DFT results

r2SCAN run on RbNaAgF₆ (C2) finished: average volume per atom = 19 Å^3/atom
r2SCAN+rVV10 run on La₄PtPS₂ (P2/m) finished: stiffness coefficient c44 = 43.5 GPa, stiffness coefficient c55 = 26.9 GPa, stiffness coefficient c66 = 36.3 GPa, stiffness coefficient c15 = 0.5 GPa, stiffness coefficient c25 = 2.7 GPa, stiffness coefficient c35 = 2.2 GPa